Calculated properties

| crystal | method | remark | result |
|---|---|---|---|
| amorphous Si65Ba35 oxide | r²SCAN+rVV10 | a learned potential made the glass | density 3.682 g/cm³; Young's modulus 55.1 GPa; mean coordination of the cations 5.26; mean bond length 2.227 Å; formation energy -3.13 eV/atom |
| Si0.64Ca0.28Al0.08O0.46N0.81 glass | r²SCAN+rVV10 | a learned potential made the glass | density 2.960 g/cm³; Young's modulus 152 GPa; mean coordination of the cations 4.61; mean bond length 2.011 Å; formation energy -1.90 eV/atom |
| Se40Te30Ge20Si10 glass | r²SCAN+rVV10 | a learned potential made the glass | density 4.511 g/cm³; Young's modulus 17.2 GPa; mean coordination 2.62; mean bond length 2.471 Å; formation energy -0.149 eV/atom |
| Ga2O3–GeO2–WO3 glass (39.9 mol% Ga2O3, 32.2 mol% GeO2, 28 mol% WO3) | r²SCAN+rVV10 | a learned potential made the glass | density 5.112 g/cm³; Young's modulus 68.9 GPa; mean coordination of the cations 4.60; mean bond length 1.854 Å; formation energy -1.98 eV/atom |
| B44C21H35 glass (2.160 g/cm3) | r²SCAN+rVV10 | a learned potential made the glass | Young's modulus 266 GPa; mean coordination 5.05; mean bond length 1.687 Å; formation energy 0.213 eV/atom; pressure 17 GPa |
| glassy Ni50Nb12Si38 (at.%) | r2SCAN meta-GGA | a learned potential made the glass | density 6.997 g/cm³; mean coordination 11.8; mean bond length 2.568 Å; formation energy -0.419 eV/atom |
| As40Te25Se35 glass (at.%) | r²SCAN+rVV10 | a learned potential made the glass | density 4.847 g/cm³; Young's modulus 16.4 GPa; mean coordination 2.44; mean bond length 2.528 Å; formation energy 0.0355 eV/atom |
| glassy Ni50B25Ti25 | r2SCAN meta-GGA | a learned potential made the glass | density 6.825 g/cm³; mean coordination 11.6; mean bond length 2.458 Å; formation energy -0.352 eV/atom |
| amorphous Cu64La23Mg13 | r2SCAN meta-GGA | a learned potential made the glass | density 6.697 g/cm³; mean bond length 2.925 Å; formation energy -0.0745 eV/atom |
| Si10Se14S76 glass (at.%) | r²SCAN with HSE06's shift | a learned potential made the glass | refractive index at 1550 nm 2.062 |
| glassy Fe69B31 (at.%) | r2SCAN meta-GGA | a learned potential made the glass | density 7.117 g/cm³; mean coordination 11.8; mean bond length 2.399 Å; formation energy -0.0218 eV/atom |
| Si11.5As24Se23.2S41.3 glass (at.%) | r²SCAN+D3 | a learned potential made the glass | formation energy -0.227 eV/atom |
| La2O3–HfO2–PbO glass (33.3 mol% La2O3, 53.3 mol% HfO2, 13.3 mol% PbO) | r2SCAN meta-GGA | a learned potential made the glass | static dielectric constant 23.3 |
| amorphous As12Te50Se38 | r²SCAN+rVV10 | a learned potential made the glass | density 5.178 g/cm³; Young's modulus 16.8 GPa; mean coordination 2.24; mean bond length 2.617 Å; formation energy 0.0717 eV/atom |
| ZrO2–TiO2–Nb2O5 glass (58.7 mol% ZrO2, 32.6 mol% TiO2, 8.7 mol% Nb2O5) | r²SCAN with HSE06's shift | a learned potential made the glass | calculated Tauc gap 4.26 eV; refractive index at 633 nm 2.259 |
| Ta2O5–PbO–TiO2 glass (33.3 mol% Ta2O5, 40 mol% PbO, 26.7 mol% TiO2) | r2SCAN meta-GGA | a learned potential made the glass | static dielectric constant 22.3 |
| TiO2-SiO2 glass (molar ratio 67:33) | r²SCAN with HSE06's shift | a learned potential made the glass | calculated Tauc gap 4.34 eV; refractive index at 633 nm 2.051 |
| Si46C44N10 glass (2.823 g/cm3) | r²SCAN+rVV10 | a learned potential made the glass | Young's modulus 284 GPa; mean bond length 1.873 Å; formation energy -0.000727 eV/atom; pressure -6.7 GPa |
| Ge36Se64 glass (at.%) | r²SCAN with HSE06's shift | a learned potential made the glass; this method failed a lab check: Tauc gap, between like materials | calculated Tauc gap 1.45 eV |
| Ge5Si20Te45Se30 glass (at.%) | r²SCAN+rVV10 | a learned potential made the glass | density 4.356 g/cm³; Young's modulus 15.2 GPa; mean coordination 2.52; mean bond length 2.484 Å; formation energy -0.129 eV/atom |
| Ge49Sb20S31 glass (at.%) | r²SCAN+rVV10 | a learned potential made the glass | density 4.630 g/cm³; Young's modulus 46.8 GPa; mean coordination 3.23; mean bond length 2.499 Å; formation energy -0.0246 eV/atom |
| B22C21H35N22 glass (2.696 g/cm3) | r2SCAN meta-GGA | a learned potential made the glass | static dielectric constant 7.36 |
| Ta2O5–ZrO2 glass (69.5 mol% Ta2O5, 30.5 mol% ZrO2) | r²SCAN+rVV10 | a learned potential made the glass | density 7.281 g/cm³; Young's modulus 98.3 GPa; mean coordination of the cations 5.78; mean bond length 1.990 Å; formation energy -3.12 eV/atom |
| Ge11.5As24Se36.8S27.7 glass (at.%) | r²SCAN+D3 | a learned potential made the glass | formation energy -0.114 eV/atom |
| As5Te59Se36 glass (at.%) | r²SCAN with HSE06's shift | a learned potential made the glass | refractive index at 1550 nm 4.356 |
| amorphous Ta44Al31La20Si5 oxide | a learned potential | - | density 6.058 g/cm³; number density 72.81 atoms/nm³; mean coordination of the cations 5.623 |
| Ge35As24S41 glass (at.%) | HSE06 hybrid DFT | a learned potential made the glass | calculated gap without tail states 2.06 eV |
| ZnO–GeO2–WO3–Al2O3 glass (52.9 mol% ZnO, 23.3 mol% GeO2, 18 mol% WO3, 5.8 mol% Al2O3) | r²SCAN with HSE06's shift | a learned potential made the glass | calculated Tauc gap 4.07 eV; refractive index at 633 nm 1.902 |
| B48H46N6 glass (1.757 g/cm3) | r2SCAN meta-GGA | a learned potential made the glass | static dielectric constant 6.32 |
| La2O3–HfO2–PbO–TeO2 glass (33.3 mol% La2O3, 53.3 mol% HfO2, 6.7 mol% PbO, 6.7 mol% TeO2) | r²SCAN+rVV10 | a learned potential made the glass | density 7.472 g/cm³; Young's modulus 88.4 GPa; mean coordination of the cations 6.31; mean bond length 2.322 Å; formation energy -3.50 eV/atom |
| P15Se62S23 glass (at.%) | r2SCAN meta-GGA | a learned potential made the glass | static dielectric constant 7.88 |
| amorphous Zr54Ti20Nb16La10 oxide | r²SCAN+rVV10 | a learned potential made the glass | density 5.249 g/cm³; Young's modulus 121 GPa; mean coordination of the cations 6.50; mean bond length 2.131 Å; formation energy -3.48 eV/atom |